DFT results

[DFT-r2SCAN] Ba3Al2F12 [Pnnm], at 300 K: median free path (heat carriers) = 8.1 nm, median speed (heat carriers) = 2.0 km/s, median lifetime (heat carriers) = 3.7 ps
[DFT-r2SCAN] BaSi4O9 [P321], at 600 K: median free path (heat carriers) = 7.2 nm, median speed (heat carriers) = 2.5 km/s, median lifetime (heat carriers) = 3.7 ps
[DFT-r2SCAN] A-type Tm2SiO5, at 300 K: median free path (heat carriers) = 37 nm, median speed (heat carriers) = 2.8 km/s, median lifetime (heat carriers) = 11 ps
[DFT-r2SCAN] AgTaS3 [Cmcm], at 300 K: median free path (heat carriers) = 14 nm, median speed (heat carriers) = 2.2 km/s, median lifetime (heat carriers) = 6.1 ps